Relaxed structures from a DFT study of an O vacancy near the interface of Al2O3 on Al0.25Ga0.75N(0001)

They can include metastable forms and reference structures, such as a clean host or a free molecule. Learned potentials proposed many of the starting structures, and made any amorphous part.

A reaction's end (Al71Ga56H6N75O78), relaxed in r2SCAN:
286
Lattice="11.4785 0 0 -0.4415 11.47 0 -0.3357 -0.4538 23.5157" pbc="T T T"
N 3.487 0.898 0.03
N 5.569 3.187 0.05
N 2.521 4.008 0.126
N 10.933 4.809 0.093
N 7.828 5.508 0.087
N 0.812 10.119 0.108
N 0.344 1.695 0.205
N 8.705 2.408 0.162
N 4.702 6.298 0.201
N 6.901 8.605 0.215
N 6.524 0.174 0.324
N 1.718 7.092 0.267
N 10.015 7.863 0.294
N 3.932 9.337 0.251
N 9.102 10.94 0.36
Al 5.167 1.471 0.74
Ga 2.171 2.19 0.731
Ga 10.46 3.023 0.746
Ga 7.337 3.728 0.702
Ga 4.313 4.474 0.77
Ga 1.202 5.262 0.793
Ga 9.565 6.019 0.795
Ga 6.523 6.776 0.791
Al 3.473 7.58 0.841
Ga 0.335 8.366 0.84
Ga 2.569 10.637 0.785
Ga 10.947 11.356 0.829
Al 8.267 0.732 0.896
Ga 8.651 9.105 0.906
Al 5.646 9.849 0.865
N 5.16 1.402 2.683
N 2.142 2.176 2.706
N 10.502 2.98 2.703
N 7.385 3.734 2.699
N 4.303 4.498 2.73
N 6.508 6.806 2.745
N 3.384 7.567 2.731
N 2.546 10.678 2.74
N 8.224 0.693 2.773
N 1.225 5.312 2.75
N 9.601 6.025 2.755
N 0.378 8.313 2.786
N 8.713 9.099 2.822
N 5.644 9.903 2.753
N 10.937 11.383 2.767
Al 3.433 0.942 3.347
Ga 5.626 3.202 3.327
Ga 2.534 3.986 3.341
Al 6.488 0.192 3.35
Ga 0.353 1.711 3.359
Ga 8.724 2.484 3.36
Ga 10.936 4.757 3.375
Ga 7.823 5.512 3.357
Ga 4.737 6.291 3.355
Al 1.668 7.052 3.369
Ga 10.057 7.814 3.383
Ga 6.938 8.589 3.407
Ga 3.858 9.369 3.356
Ga 0.797 10.121 3.398
Ga 9.15 10.9 3.399
N 6.511 0.183 5.25
N 3.397 0.902 5.262
N 0.304 1.728 5.317
N 8.776 2.481 5.319
N 5.636 3.218 5.285
N 2.534 3.982 5.296
N 10.919 4.711 5.338
N 7.804 5.55 5.313
N 4.785 6.319 5.313
N 1.656 7.041 5.27
N 10.026 7.843 5.335
N 3.832 9.39 5.307
N 0.818 10.13 5.346
N 6.98 8.567 5.36
N 9.162 10.843 5.352
Ga 8.276 0.685 5.93
Ga 5.168 1.434 5.909
Ga 2.09 2.197 5.946
Al 10.497 2.963 5.949
Ga 7.407 3.739 5.918
Ga 4.311 4.511 5.891
Ga 1.214 5.26 5.947
Ga 9.598 6.03 5.92
Al 6.522 6.81 5.909
Ga 3.42 7.584 5.917
Ga 0.339 8.33 5.937
Al 8.726 9.089 5.932
Ga 5.625 9.871 5.921
Al 2.543 10.636 5.928
Ga 11.381 -0.078 5.961
N 4.267 4.497 7.832
N 6.529 6.809 7.798
N 8.748 9.098 7.829
N 2.564 10.608 7.83
N -0.062 -0.05 7.92
N 8.281 0.707 7.89
N 5.157 1.446 7.86
N 2.055 2.228 7.924
N 10.496 2.906 7.86
N 7.435 3.701 7.872
N 1.249 5.227 7.925
N 9.614 6.013 7.864
N 3.429 7.625 7.87
N 0.344 8.317 7.886
N 5.581 9.877 7.87
Ga 5.625 3.237 8.441
Ga 4.754 6.301 8.414
Ga 6.958 8.618 8.444
Ga 6.499 0.193 8.509
Ga 3.392 0.923 8.514
Al 0.329 1.689 8.54
Al 8.746 2.451 8.462
Al 2.571 3.97 8.476
Ga 10.905 4.721 8.503
Ga 7.835 5.524 8.467
Ga 1.676 7.055 8.505
Ga 10.053 7.794 8.505
Al 3.852 9.379 8.476
Ga 0.804 10.096 8.536
Ga 9.19 10.884 8.501
N 8.777 2.469 10.346
N 4.766 6.278 10.334
N 5.602 3.267 10.378
N 2.655 3.976 10.385
N 7.81 5.533 10.417
N 6.935 8.693 10.38
N 3.854 9.413 10.375
N 9.211 10.88 10.45
N 6.461 0.204 10.476
N 3.366 0.888 10.486
N 0.304 1.679 10.489
N 10.879 4.695 10.476
N 1.694 7.03 10.478
N 10.06 7.757 10.453
N 0.849 10.044 10.502
Ga 7.403 3.712 10.918
Ga 1.24 5.2 10.879
Ga 5.12 1.513 11.037
Al 10.462 2.928 11.038
Al 4.383 4.561 10.983
Ga 6.501 6.859 10.962
Ga 3.495 7.595 10.98
Ga 8.744 9.102 11.003
Al 5.595 9.903 10.997
Ga 8.282 0.687 11.062
Ga 2.083 2.229 11.066
Ga 0.339 8.255 11.139
Al 2.552 10.598 11.115
Ga -0.062 -0.185 11.182
Ga 9.54 6.005 11.167
H 8.339 0.718 12.597
O 4.751 4.761 12.742
O 1.2 4.991 12.708
O 6.597 7.324 12.732
O 5.34 9.89 12.738
O 7.331 3.342 12.75
O 3.873 7.463 12.785
O 9.062 8.944 12.825
O 4.726 2.021 12.86
O 10.415 2.963 12.861
O 2.594 10.779 12.914
O 1.867 2.422 12.986
O 9.006 6.086 12.998
O 0.236 7.869 13.042
O -0.248 10.719 12.986
Al 5.689 3.383 13.624
Al 8.159 7.62 13.56
Al 8.768 2.809 13.719
Al 0.515 3.577 13.663
Al 5.322 8.272 13.705
Al 3.988 6.011 13.809
Al 0.847 6.367 13.77
Al 4.172 10.719 13.837
Al 10.573 9.178 13.938
Al 3.309 2.179 13.997
Al 1.144 11.154 14.179
O 8.683 1.258 14.631
O -0.347 5.305 14.555
O 2.403 6.171 14.66
O 5.545 0.382 14.826
O 4.128 3.573 14.837
Al 9.343 5.659 14.778
O 6.968 8.539 14.764
O 5.095 6.758 14.932
O 4.243 9.291 14.876
O 3.093 0.7 15.007
O 9.006 3.912 15.022
O 9.62 7.576 14.968
O 0.439 0.793 15.053
O 6.652 2.895 15.098
O 0.762 9.645 15.11
O 9.479 10.174 15.119
Al 10.169 0.428 15.257
Al 7.041 1.071 15.447
O 0.884 3.342 15.395
O 7.52 5.833 15.502
Al 8.008 9.521 15.851
Al 6.511 7.211 16.02
Al 7.493 4.123 16.161
Al -0.098 4.724 16.309
Al 4.513 0.751 16.361
Al 2.355 6.354 16.427
O 7.273 10.987 16.422
Al 0.566 1.92 16.543
Al 4.36 3.881 16.583
Al 4.04 9.025 16.569
O 9.757 5.627 16.723
O 2.517 8.102 16.749
O 10.322 1.259 16.783
Al 0.999 9.113 16.756
O 0.728 6.147 16.863
Al 9.669 7.427 16.866
O 8.007 8.136 16.978
O 6.154 1.317 17.053
O 3.835 2.281 17.122
O 5.939 4.438 17.236
O 5.318 7.942 17.241
O 3.268 5.123 17.299
O 10.8 8.779 17.267
O 3.955 10.656 17.312
O -0.202 3.399 17.539
O 8.478 3.673 17.654
Al 7.169 0.268 17.944
Al 9.617 2.368 17.939
O 1.535 1.345 17.983
O 1.532 9.818 18.362
Al 9.093 5.179 18.519
O 8.483 1.108 18.655
O 9.751 6.944 18.717
Al 3.29 2.249 18.803
Al 10.366 9.364 18.897
Al 5.062 7.588 18.97
Al 1.564 -0.045 19.104
Al 5.901 4.557 19.068
O 5.923 10.676 19.108
O 2.112 3.593 19.211
O 8.718 10.037 19.183
Al 4.1 10.57 19.235
O -0.606 11.024 19.176
Al 0.291 3.348 19.333
Al 2.928 5.223 19.253
O 4.648 5.921 19.319
O 3.722 8.735 19.275
O 1.68 6.561 19.362
O 3.41 0.534 19.462
O 10.543 2.08 19.485
O 4.794 3.191 19.521
O 10.651 4.797 19.504
Al 1.906 8.373 19.524
Al 9.835 0.426 19.591
O 7.548 5.163 19.578
Al -0.182 6.545 19.659
Al 7.149 9.582 19.739
H 9.032 7.594 19.849
O 6.511 7.989 19.82
O 0.048 8.403 19.883
H 8.664 7.92 20.475
O 1.586 -0.314 21.03
O 6.675 1.937 21.23
O 0.536 3.527 21.224
O 3.034 5.043 21.178
O 3.971 10.535 21.198
O 9.272 0.54 21.305
O 1.996 8.613 21.338
O 3.397 2.209 21.432
Al 5.214 2.841 21.419
O 5.776 4.647 21.413
O 10.723 6.304 21.408
O 8.882 3.765 21.477
O 7.284 9.631 21.508
Al 3.183 0.389 21.574
Al 7.556 5.105 21.562
O 4.793 7.567 21.589
Al 10.55 4.466 21.676
O 10.095 9.288 21.696
Al 0.463 9.576 21.691
Al 8.292 2.044 21.781
Al 2.226 3.561 21.76
Al 4.469 5.814 21.845
Al 6.647 7.916 21.79
Al 3.642 8.922 21.898
Al 9.54 7.502 21.968
Al 8.761 10.415 22.061
H 0.006 1.217 22.698
H 6.217 -0.289 22.813
H 1.352 6.66 22.762

A reaction's end (Al71Ga56H6N75O78), relaxed in r2SCAN:
286
Lattice="11.4785 0 0 -0.4415 11.47 0 -0.3357 -0.4538 23.5157" pbc="T T T"
N 3.491 0.887 0.029
N 7.873 5.494 0.03
N 5.589 3.149 0.059
N 2.538 4.003 0.118
N 10.953 4.793 0.088
N 4.746 6.291 0.138
N 0.818 10.113 0.097
N 0.359 1.687 0.199
N 8.723 2.386 0.154
N 6.938 8.592 0.171
N 6.537 0.158 0.323
N 1.747 7.084 0.264
N 10.059 7.859 0.307
N 3.945 9.341 0.262
N 9.112 10.925 0.337
Al 5.176 1.448 0.746
Ga 2.185 2.187 0.728
Ga 10.476 3.009 0.74
Ga 7.355 3.704 0.688
Ga 4.343 4.471 0.733
Ga 6.55 6.762 0.742
Ga 1.224 5.255 0.788
Ga 9.597 6.005 0.781
Al 3.511 7.562 0.811
Ga 2.575 10.633 0.793
Ga 10.954 11.35 0.819
Al 8.279 0.714 0.892
Ga 0.382 8.361 0.862
Ga 8.673 9.096 0.891
Al 5.672 9.832 0.852
N 5.172 1.386 2.686
N 2.155 2.169 2.703
N 10.516 2.972 2.697
N 7.404 3.729 2.681
N 4.321 4.493 2.706
N 1.24 5.305 2.744
N 9.617 6.017 2.74
N 6.531 6.795 2.71
N 3.407 7.552 2.71
N 5.666 9.887 2.742
N 2.557 10.669 2.743
N 8.239 0.682 2.768
N 0.402 8.307 2.795
N 8.73 9.089 2.809
N 10.948 11.375 2.76
Al 6.503 0.178 3.346
Al 3.444 0.934 3.348
Ga 5.639 3.196 3.31
Ga 2.554 3.981 3.331
Ga 7.838 5.506 3.345
Ga 4.762 6.281 3.337
Ga 3.876 9.355 3.343
Ga 0.366 1.704 3.355
Ga 8.738 2.476 3.353
Ga 10.952 4.749 3.369
Al 1.693 7.042 3.365
Ga 10.073 7.805 3.376
Ga 6.957 8.572 3.395
Ga 0.81 10.118 3.403
Ga 9.163 10.89 3.395
N 6.522 0.174 5.245
N 3.406 0.897 5.262
N 0.314 1.723 5.314
N 8.786 2.475 5.312
N 5.648 3.214 5.272
N 2.547 3.977 5.289
N 10.93 4.706 5.333
N 7.816 5.544 5.302
N 4.801 6.313 5.299
N 1.671 7.034 5.265
N 10.038 7.836 5.328
N 6.993 8.558 5.35
N 3.843 9.383 5.296
N 0.828 10.125 5.347
N 9.173 10.836 5.348
Ga 8.286 0.679 5.926
Ga 5.179 1.43 5.902
Ga 2.1 2.194 5.944
Al 10.506 2.959 5.946
Ga 7.417 3.734 5.912
Ga 4.323 4.506 5.884
Ga 1.226 5.254 5.943
Ga 9.609 6.024 5.917
Al 6.534 6.803 5.904
Ga 3.434 7.577 5.911
Ga 0.351 8.323 5.934
Al 8.737 9.082 5.928
Ga 5.636 9.863 5.914
Al 2.555 10.629 5.926
Ga 11.391 -0.082 5.961
N 4.273 4.494 7.828
N 6.537 6.805 7.793
N 8.755 9.094 7.825
N 2.571 10.605 7.827
N -0.056 -0.051 7.92
N 8.287 0.705 7.886
N 5.164 1.444 7.855
N 2.061 2.228 7.924
N 10.5 2.904 7.859
N 7.442 3.699 7.868
N 1.254 5.224 7.922
N 9.62 6.01 7.861
N 3.436 7.621 7.865
N 0.35 8.313 7.884
N 5.588 9.872 7.864
Ga 5.631 3.235 8.439
Ga 4.761 6.298 8.412
Ga 6.965 8.614 8.442
Ga 6.504 0.19 8.505
Ga 3.399 0.921 8.512
Al 0.333 1.689 8.542
Al 8.751 2.448 8.464
Al 2.576 3.969 8.477
Ga 10.91 4.719 8.505
Ga 7.843 5.522 8.468
Ga 1.682 7.051 8.505
Ga 10.06 7.791 8.507
Al 3.859 9.374 8.473
Ga 0.811 10.093 8.534
Ga 9.196 10.881 8.499
N 8.777 2.465 10.35
N 4.768 6.279 10.332
N 5.606 3.269 10.377
N 2.655 3.981 10.39
N 7.813 5.534 10.418
N 6.938 8.694 10.378
N 3.855 9.41 10.371
N 9.214 10.88 10.446
N 6.459 0.202 10.471
N 3.369 0.889 10.486
N 0.304 1.682 10.494
N 10.877 4.696 10.479
N 1.694 7.029 10.481
N 10.062 7.757 10.455
N 0.851 10.044 10.501
Ga 7.406 3.713 10.921
Ga 1.236 5.201 10.89
Ga 5.124 1.515 11.038
Al 10.459 2.93 11.046
Al 4.386 4.563 10.984
Ga 6.503 6.861 10.963
Ga 3.495 7.593 10.982
Ga 8.747 9.104 11.003
Al 5.595 9.902 10.997
Ga 8.281 0.681 11.066
Ga 2.085 2.23 11.067
Ga 0.34 8.256 11.145
Al 2.553 10.596 11.114
Ga -0.061 -0.184 11.181
Ga 9.54 6.007 11.178
H 8.321 0.685 12.599
O 4.75 4.771 12.741
O 1.167 4.998 12.723
O 6.593 7.33 12.732
O 5.331 9.888 12.737
O 7.338 3.365 12.759
O 3.861 7.461 12.789
O 9.06 8.953 12.826
O 4.731 2.039 12.858
O 10.407 2.981 12.874
O 2.588 10.773 12.911
O 1.869 2.433 12.991
O 9 6.097 13.012
O 0.229 7.878 13.05
O -0.251 10.729 12.987
Al 5.692 3.403 13.629
Al 8.152 7.636 13.564
Al 8.765 2.85 13.749
Al 0.513 3.571 13.67
Al 5.313 8.272 13.707
Al 3.977 6.01 13.818
Al 0.835 6.378 13.787
Al 4.163 10.716 13.838
Al 10.568 9.196 13.945
Al 3.316 2.188 13.995
Al 1.135 11.164 14.184
O 8.675 1.28 14.621
O -0.366 5.356 14.601
O 2.393 6.166 14.674
O 5.539 0.394 14.813
O 4.132 3.59 14.837
Al 9.327 5.695 14.805
O 6.953 8.548 14.764
O 5.092 6.759 14.931
O 4.24 9.292 14.882
O 3.088 0.698 14.987
O 9.581 7.593 14.992
O 0.425 0.805 15.056
O 6.663 2.919 15.104
O 9.02 3.94 15.067
O 0.739 9.657 15.119
O 9.466 10.191 15.117
Al 10.152 0.445 15.258
Al 7.034 1.087 15.439
O 0.853 3.358 15.404
O 7.512 5.844 15.534
Al 7.994 9.536 15.845
Al 6.495 7.224 16.029
Al 7.49 4.138 16.199
Al 4.503 0.752 16.345
Al -0.127 4.74 16.335
Al 2.345 6.349 16.445
O 7.263 11.008 16.413
Al 0.536 1.936 16.544
Al 4.358 3.884 16.591
Al 4.02 9.018 16.577
O 2.493 8.103 16.736
O 10.293 1.29 16.776
O 9.738 5.674 16.807
Al 0.976 9.119 16.768
O 0.735 6.122 16.917
Al 9.625 7.456 16.917
O 6.138 1.333 17.043
O 7.971 8.169 16.992
O 3.798 2.277 17.079
O 5.932 4.431 17.265
O 3.288 5.141 17.322
O 5.293 7.922 17.252
O 10.789 8.768 17.286
O 3.94 10.663 17.291
O -0.226 3.412 17.555
O 8.465 3.711 17.703
Al 7.15 0.282 17.937
O 1.508 1.344 17.975
Al 9.598 2.389 17.959
O 1.539 9.817 18.359
Al 9.063 5.248 18.584
O 8.476 1.101 18.655
Al 3.237 2.228 18.754
O 9.695 7.064 18.843
Al 10.29 9.247 18.947
Al 5.052 7.584 18.991
Al 1.52 -0.06 19.087
Al 5.868 4.497 19.099
O 5.892 10.684 19.085
O -0.634 10.95 19.149
O 2.093 3.594 19.198
O 3.714 8.744 19.237
O 8.688 10.013 19.23
Al 4.068 10.578 19.208
Al 0.274 3.355 19.338
Al 2.91 5.223 19.269
O 3.372 0.529 19.441
O 4.659 5.907 19.39
O 1.682 6.571 19.372
O 10.548 2.06 19.484
O 4.763 3.108 19.467
O 10.621 4.82 19.53
Al 1.912 8.379 19.525
Al 9.839 0.395 19.568
O 7.515 5.133 19.651
Al -0.194 6.567 19.67
Al 7.109 9.597 19.736
O 6.519 7.99 19.82
O 0.074 8.408 19.918
O 1.549 -0.272 21.025
O 6.688 1.873 21.221
O 0.541 3.518 21.218
O 3.039 5.048 21.173
O 3.951 10.564 21.186
O 9.292 0.523 21.292
O 1.991 8.661 21.337
O 3.383 2.193 21.439
Al 5.185 2.722 21.387
O 5.7 4.447 21.37
H 8.327 7.319 21.402
O 8.889 3.723 21.471
Al 7.446 4.901 21.541
O 10.828 6.291 21.45
O 4.699 7.64 21.536
O 7.207 9.682 21.505
Al 3.155 0.391 21.566
O 10.104 9.323 21.649
Al 10.563 4.455 21.674
H 6.602 6.365 21.746
Al 6.55 7.974 21.745
Al 0.477 9.619 21.671
Al 8.307 1.993 21.773
Al 2.235 3.571 21.753
Al 4.544 5.824 21.75
Al 3.612 8.97 21.915
Al 9.776 7.579 22.008
Al 8.724 10.403 22.034
H 0.022 1.209 22.693
H 6.232 -0.298 22.812
H 1.367 6.647 22.758

A reaction's end (Al71Ga56H6N75O78), relaxed in HSE06:
286
Lattice="11.4785 0 0 -0.4415 11.47 0 -0.3357 -0.4538 23.5157" pbc="T T T"
N 3.487 0.899 0.032
N 5.568 3.189 0.059
N 2.521 4.008 0.124
N 10.935 4.808 0.099
N 7.827 5.508 0.091
N 0.813 10.12 0.115
N 0.346 1.696 0.214
N 8.707 2.409 0.169
N 4.701 6.3 0.206
N 6.901 8.607 0.217
N 6.523 0.175 0.331
N 1.718 7.094 0.276
N 10.016 7.864 0.296
N 3.93 9.338 0.251
N 9.103 10.941 0.36
Al 5.166 1.472 0.744
Ga 2.173 2.191 0.734
Ga 7.336 3.728 0.705
Ga 10.462 3.023 0.752
Ga 4.31 4.475 0.772
Ga 1.204 5.263 0.795
Ga 9.565 6.02 0.793
Ga 6.522 6.778 0.791
Al 3.473 7.582 0.846
Ga 0.336 8.367 0.845
Ga 2.571 10.639 0.788
Ga 10.947 11.357 0.834
Al 8.267 0.731 0.9
Ga 8.651 9.107 0.905
Al 5.645 9.849 0.868
N 5.159 1.404 2.686
N 2.142 2.178 2.709
N 10.502 2.981 2.708
N 7.385 3.735 2.702
N 4.302 4.5 2.733
N 6.507 6.807 2.746
N 3.384 7.569 2.735
N 2.545 10.679 2.742
N 8.226 0.693 2.777
N 1.225 5.311 2.752
N 9.601 6.026 2.755
N 0.377 8.316 2.79
N 8.713 9.099 2.822
N 5.643 9.902 2.756
N 10.936 11.383 2.772
Al 6.488 0.192 3.349
Al 3.432 0.942 3.349
Ga 5.625 3.204 3.328
Ga 2.535 3.987 3.345
Ga 0.353 1.711 3.361
Ga 8.724 2.486 3.361
Ga 10.936 4.759 3.377
Ga 7.822 5.514 3.356
Ga 4.738 6.292 3.356
Al 1.667 7.053 3.371
Ga 10.055 7.815 3.384
Ga 6.939 8.589 3.406
Ga 3.857 9.372 3.358
Ga 0.798 10.123 3.401
Ga 9.149 10.898 3.4
N 6.511 0.184 5.25
N 3.396 0.904 5.264
N 0.304 1.729 5.319
N 8.774 2.482 5.32
N 5.635 3.22 5.286
N 2.534 3.983 5.299
N 10.918 4.714 5.339
N 7.803 5.551 5.312
N 4.785 6.321 5.314
N 1.655 7.042 5.272
N 10.026 7.843 5.336
N 3.831 9.391 5.307
N 0.817 10.132 5.348
N 6.979 8.569 5.359
N 9.162 10.844 5.353
Ga 8.277 0.686 5.929
Ga 5.167 1.435 5.907
Ga 2.088 2.199 5.947
Al 10.496 2.965 5.947
Ga 7.406 3.74 5.917
Ga 4.31 4.512 5.891
Ga 1.213 5.26 5.947
Ga 9.596 6.032 5.921
Al 6.522 6.811 5.909
Ga 3.42 7.586 5.917
Ga 0.339 8.332 5.936
Al 8.725 9.09 5.933
Ga 5.624 9.873 5.919
Al 2.543 10.637 5.928
Ga 11.381 -0.076 5.962
N 4.266 4.499 7.832
N 6.528 6.81 7.798
N 8.747 9.101 7.83
N 2.562 10.61 7.829
N -0.063 -0.049 7.921
N 8.279 0.709 7.889
N 5.155 1.447 7.858
N 2.054 2.23 7.923
N 10.495 2.909 7.858
N 7.431 3.704 7.87
N 1.247 5.23 7.924
N 9.613 6.015 7.863
N 3.428 7.626 7.87
N 0.343 8.318 7.885
N 5.581 9.88 7.868
Ga 5.622 3.238 8.439
Ga 4.753 6.301 8.414
Ga 6.956 8.62 8.441
Ga 6.497 0.195 8.507
Ga 3.391 0.924 8.512
Al 0.327 1.692 8.54
Al 8.744 2.454 8.456
Al 2.569 3.972 8.476
Ga 10.904 4.722 8.501
Ga 7.835 5.526 8.466
Ga 1.676 7.057 8.504
Ga 10.053 7.796 8.502
Al 3.852 9.381 8.471
Ga 0.805 10.097 8.534
Ga 9.19 10.888 8.5
N 8.775 2.476 10.338
N 4.766 6.279 10.334
N 5.599 3.269 10.376
N 2.652 3.978 10.384
N 7.807 5.536 10.415
N 10.059 7.76 10.45
N 6.935 8.697 10.376
N 3.852 9.414 10.369
N 9.211 10.882 10.449
N 6.461 0.207 10.473
N 3.365 0.891 10.482
N 0.303 1.68 10.49
N 10.877 4.7 10.472
N 1.694 7.031 10.476
N 0.848 10.044 10.5
Ga 7.399 3.716 10.916
Ga 1.237 5.201 10.879
Ga 8.284 0.695 11.049
Ga 5.119 1.514 11.031
Al 10.459 2.932 11.032
Al 4.381 4.561 10.983
Ga 6.501 6.865 10.961
Ga 3.495 7.596 10.974
Ga 8.744 9.105 11.001
Al 5.592 9.907 10.993
Ga 2.082 2.231 11.065
Ga 0.338 8.254 11.137
Al 2.551 10.601 11.11
Ga -0.061 -0.184 11.179
Ga 9.537 6.008 11.164
H 8.349 0.75 12.59
O 7.325 3.342 12.745
O 4.741 4.756 12.748
O 1.187 4.989 12.706
O 6.602 7.338 12.728
O 5.331 9.898 12.734
O 3.881 7.47 12.777
O 9.068 8.944 12.822
O 4.729 2.014 12.854
O 10.41 2.965 12.856
O 2.59 10.78 12.909
O 1.873 2.426 12.986
O 9.005 6.095 12.996
O 0.238 7.865 13.04
O -0.244 10.718 12.985
Al 5.685 3.373 13.626
Al 8.163 7.626 13.559
Al 8.759 2.809 13.717
Al 0.509 3.575 13.659
Al 5.326 8.283 13.699
Al 3.996 6.027 13.8
Al 0.845 6.363 13.771
Al 4.163 10.725 13.839
Al 10.577 9.18 13.934
Al 3.316 2.163 13.991
Al 1.142 11.143 14.181
O 8.691 1.257 14.628
O -0.351 5.309 14.554
O 2.411 6.168 14.65
O 5.55 0.382 14.824
O 4.14 3.541 14.843
Al 9.339 5.664 14.776
O 6.972 8.545 14.759
O 5.1 6.771 14.923
O 4.246 9.297 14.874
O 3.106 0.681 14.996
O 9.001 3.92 15.013
O 9.61 7.578 14.97
O 0.447 0.784 15.063
O 6.666 2.89 15.092
O 0.756 9.636 15.112
O 9.486 10.176 15.113
Al 10.174 0.428 15.258
Al 7.048 1.067 15.443
O 0.86 3.337 15.391
O 7.517 5.836 15.513
Al 8.02 9.518 15.842
Al 6.513 7.221 16.013
Al 7.497 4.123 16.159
Al -0.104 4.722 16.304
Al 4.524 0.741 16.36
Al 2.36 6.343 16.42
O 7.286 10.986 16.412
Al 0.563 1.92 16.548
Al 4.364 3.862 16.587
Al 4.04 9.019 16.565
O 9.758 5.625 16.721
O 2.517 8.095 16.741
O 10.326 1.264 16.779
O 0.735 6.14 16.848
Al 0.994 9.095 16.755
Al 9.66 7.421 16.869
O 6.163 1.304 17.046
O 8.005 8.141 16.974
O 3.84 2.263 17.13
O 5.94 4.42 17.238
O 5.316 7.939 17.24
O 3.27 5.111 17.294
O 10.795 8.768 17.273
O 3.957 10.648 17.313
O -0.198 3.4 17.543
O 8.484 3.673 17.65
Al 7.178 0.256 17.935
Al 9.621 2.367 17.939
O 1.532 1.347 17.992
O 1.523 9.807 18.359
Al 9.093 5.17 18.524
O 8.488 1.103 18.647
O 9.74 6.93 18.721
Al 3.287 2.244 18.809
Al 10.371 9.364 18.901
Al 5.06 7.588 18.97
Al 1.566 -0.052 19.104
Al 5.897 4.553 19.066
O 5.927 10.67 19.103
O 2.113 3.589 19.221
O 8.722 10.038 19.19
Al 4.101 10.564 19.232
O -0.605 11.023 19.183
Al 0.29 3.345 19.334
Al 2.929 5.219 19.253
O 4.648 5.92 19.313
O 3.718 8.731 19.277
O 1.675 6.556 19.36
O 3.408 0.526 19.462
O 10.54 2.079 19.484
O 4.79 3.194 19.527
O 10.649 4.792 19.509
Al 1.9 8.368 19.526
Al 9.834 0.425 19.592
O 7.544 5.148 19.582
Al -0.19 6.54 19.659
Al 7.152 9.58 19.741
O 6.506 7.992 19.825
H 9.031 7.587 19.858
O 0.043 8.394 19.883
H 8.679 7.965 20.462
O 1.589 -0.319 21.032
O 6.675 1.95 21.241
O 0.537 3.529 21.226
O 3.037 5.042 21.178
O 3.969 10.532 21.196
O 9.266 0.54 21.305
O 1.993 8.612 21.339
O 3.399 2.205 21.433
Al 5.212 2.846 21.424
O 5.773 4.65 21.421
O 10.713 6.3 21.407
O 8.883 3.765 21.488
O 7.292 9.624 21.509
Al 3.184 0.384 21.574
Al 7.554 5.098 21.564
O 4.793 7.565 21.593
Al 10.549 4.464 21.679
O 10.1 9.288 21.702
Al 0.467 9.579 21.7
Al 8.289 2.045 21.79
Al 2.228 3.56 21.756
Al 6.647 7.915 21.793
Al 4.468 5.814 21.851
Al 3.64 8.92 21.896
Al 9.54 7.502 21.971
Al 8.763 10.415 22.06
H 0.006 1.219 22.711
H 6.216 -0.29 22.822
H 1.357 6.664 22.772
